Calculated properties

According to r²SCAN+rVV10, CaSb [Fm-3m] (no spin) has a crystal density of 4.17 g/cm^3, an E_coh per atom of 3.29 eV per atom and a total density of states (TDOS) at E_F of 1.383 per eV per atom. At the DFT-r2SCAN level, YMgCoH6 [F-43m] shows a crystal density of 3.97 g/cm^3, a decomposition energy (negative if stable) of 69 meV/atom and an E_coh per atom of 3.12 eV per atom. According to r²SCAN+U, cubic ScFeO3 [#221] has a crystal density of 4.53 g/cm^3 and a decomposition energy (negative if stable) of 739 meV/atom. At the r²SCAN+rVV10 level, anti-Ruddlesden-Popper Sr4Sb2O [#139] shows a crystal density of 4.79 g/cm^3, a decomposition energy (negative if stable) of -78 meV/atom and an E_coh per atom of 4.16 eV per atom. At the r²SCAN+rVV10 level, Ba2Cu3O4Cl2 [I4/mmm] shows a crystal density of 4.79 g/cm^3, a decomposition energy (negative if stable) of 18 meV/atom and an E_coh per atom of 4.62 eV per atom. According to DFT-r2SCAN, tetragonal Pt2BaO4 [#88] has a crystal density of 9.50 g/cm^3, an E_coh per atom of 4.92 eV per atom and a total density of states (TDOS) at E_F of 0.484 per eV per atom. As measured, KCaCl3 (chlorocalcite, Pnma) has a density of 2.155 g/cm³ (calculated from unit cell, X-ray). At the r²SCAN+rVV10 level, cubic potassium calcium chloride [#221] shows a crystal density of 2.05 g/cm^3 and an E_coh per atom of 3.98 eV per atom. According to DFT-r2SCAN, cubic PbAgLi2 [#216] has a crystal density of 7.28 g/cm^3, a decomposition energy (negative if stable) of -15 meV/atom and a total density of states (TDOS) at E_F of 0.27 per eV per atom. At the DFT-r2SCAN level, orthorhombic Al6AuZr2 [#65] (spin polarization neglected) shows a crystal density of 5.53 g/cm^3, an E_coh per atom of 4.44 eV per atom and a total density of states (TDOS) at E_F of 0.42 per eV per atom. In the lab, K2Se3 (Cmc21) shows a density of 3.31 g/cm³ (directly measured, not X-ray density). At the DFT-r2SCAN level, orthorhombic potassium triselenide [#62] shows a crystal density of 3.38 g/cm^3, a decomposition energy (negative if stable) of -28 meV/atom and an E_coh per atom of 2.81 eV per atom. At the r²SCAN+D4 level, monoclinic NbI2Br3 [#12] shows a crystal density of 4.60 g/cm^3 and a decomposition energy (negative if stable) of 2 meV/atom. According to r²SCAN+rVV10, rhombohedral Ca3S2Br2 [#166] has a crystal density of 3.08 g/cm^3, a decomposition energy (negative if stable) of 8 meV/atom and an E_coh per atom of 4.65 eV per atom. According to DFT-PBE, monoclinic Ti3O4 [#11] has a crystal density of 5.24 g/cm^3, a decomposition energy (negative if stable) of 22 meV/atom, an E_coh per atom of 6.82 eV per atom and a total density of states (TDOS) at E_F of 0.18 per eV per atom. Experimentally, LaKO2 (R-3m) has a density of 4.72 g/cm³ (α-NaFeO2 type, X-ray density). At the DFT-r2SCAN level, rhombohedral LaKO2 [#166] shows a crystal density of 4.69 g/cm^3, a decomposition energy (negative if stable) of -112 meV/atom and an E_coh per atom of 5.48 eV per atom. At the DFT-r2SCAN level, rhombohedral K2IBr3 [#166] shows a crystal density of 2.88 g/cm^3, a decomposition energy (negative if stable) of 40 meV/atom and an E_coh per atom of 2.49 eV per atom. At the r²SCAN+U level, rhombohedral NiSr4O5 [#166] shows a crystal density of 5.34 g/cm^3 and a decomposition energy (negative if stable) of 109 meV/atom. At the DFT-r2SCAN level, trigonal AlNb2N [#164] shows a crystal density of 6.66 g/cm^3, a decomposition energy (negative if stable) of 262 meV/atom, an E_coh per atom of 6.01 eV per atom and a total density of states (TDOS) at E_F of 0.51 per eV per atom. At the DFT-r2SCAN level, monoclinic Mn2Na3O2S2 [#5] shows a crystal density of 2.99 g/cm^3, a decomposition energy (negative if stable) of 121 meV/atom and an E_coh per atom of 3.87 eV per atom. According to r²SCAN+rVV10, KAuI2 [Pnma] has a crystal density of 5.49 g/cm^3, a decomposition energy (negative if stable) of 59 meV/atom and an E_coh per atom of 2.73 eV per atom. According to r²SCAN+rVV10, monoclinic FeCd2LiTe4 [#6] has a crystal density of 5.27 g/cm^3, a decomposition energy (negative if stable) of 87 meV/atom and an E_coh per atom of 2.83 eV per atom. According to DFT-r2SCAN, K2PtTe2 [Immm] has a crystal density of 5.38 g/cm^3 and a decomposition energy (negative if stable) of -45 meV/atom. At the DFT-r2SCAN level, double perovskite NbLuBa2O6 shows a crystal density of 7.19 g/cm^3, a decomposition energy (negative if stable) of -85 meV/atom and an E_coh per atom of 6.60 eV per atom. At the DFT-r2SCAN level, cubic Hg2Mg2SF6 [#227] shows a crystal density of 6.45 g/cm^3, a decomposition energy (negative if stable) of -18 meV/atom and an E_coh per atom of 3.76 eV per atom. According to DFT-r2SCAN, RbTlCa2F6 [Fm-3m] has a crystal density of 4.57 g/cm^3, a decomposition energy (negative if stable) of 21 meV/atom and an E_coh per atom of 4.72 eV per atom. In the lab, AgNO2 (Imm2) shows a density of 4453 kg/m³ (298 K). At the DFT-r2SCAN level, orthorhombic silver nitrite [#44] shows a crystal density of 4.76 g/cm^3, a decomposition energy (negative if stable) of 102 meV/atom and an E_coh per atom of 3.49 eV per atom. According to r²SCAN+U, Ca2CrSbO6 [P21/c] has a crystal density of 5.06 g/cm^3. At the DFT-r2SCAN level, LiCuFe2TeS3 [P2221] shows a crystal density of 4.08 g/cm^3 and an E_coh per atom of 3.86 eV per atom. At the DFT-r2SCAN level, tetragonal AuPd2CaSb [#129] shows a crystal density of 9.02 g/cm^3, an E_coh per atom of 3.89 eV per atom and a total density of states (TDOS) at E_F of 0.368 per eV per atom. At the r²SCAN+rVV10 level, Sr2OIF [Cmme] shows a crystal density of 4.63 g/cm^3, a decomposition energy (negative if stable) of 13 meV/atom and an E_coh per atom of 4.92 eV per atom. Measurements on Sb2Te3 (R-3m) find a density of 6.49 g/cm³. At the r²SCAN+D4 level, orthorhombic antimony telluride [#25] shows a crystal density of 6.70 g/cm^3, a decomposition energy (negative if stable) of 156 meV/atom and a total density of states (TDOS) at E_F of 0.43 per eV per atom. According to DFT-r2SCAN, orthorhombic AuKS2 [#55] has a crystal density of 4.92 g/cm^3, a decomposition energy (negative if stable) of 17 meV/atom and an E_coh per atom of 3.23 eV per atom. According to r²SCAN+rVV10, monoclinic NbTiTe2Se2 [#10] has a crystal density of 6.23 g/cm^3, a decomposition energy (negative if stable) of 44 meV/atom, an E_coh per atom of 4.58 eV per atom and a total density of states (TDOS) at E_F of 0.59 per eV per atom.